PET-OMAD-S (machine-learned potential) run on Ga₂Pd₂ScY (P3̄m1, #164), (112̄0) facet, slab thickness = 8.8 Å finished: surface energy per unit area = 1.53 J/m2